Within LC-ωPBE-D3(BJ)/SMD//B3LYP-D4, aqueous-phase Si–N bond scission by H<sub>3</sub>PO<sub>4</sub> + H<sub>3</sub>O⁺ in the SiCN model cluster Si(CH<sub>3</sub>)<sub>2</sub>(NH<sub>2</sub>)-NHSiH<sub>3</sub> (3 further explicit waters, etchant at 1 mol/L, its parts already together, associative path) (remark: this method missed its lab check; the change with temperature is unreliable; the vibrations don't confirm a saddle; ωB97M-V's Si-N barriers are far below those from measured etch rates) is found to have a lg(k/s⁻¹) per bond from Eyring theory at 80 °C and c(preassociated etchant) = 1 mol/L of 9.8 and a lg(k/s⁻¹) per bond from Eyring theory at 160 °C and c(preassociated etchant) = 1 mol/L of 10.4. the aqueous cleavage of the Si-Cl bond of Si(SiH3)3-Cl (a cluster model of silicon after a halogen's etch) by HO2⁻ (keeping its O-O bond) (3 further explicit waters, etchant at 1 mol/L, associative path) was studied in r2SCAN-D4/SMD//B3LYP-D4 (remark: this method missed its lab check; the change with temperature is unreliable; rough, as its top isn't a saddle), where its log10 of the Eyring rate constant per bond (s⁻¹) at 80 °C and 1 M etchant equals 9.0.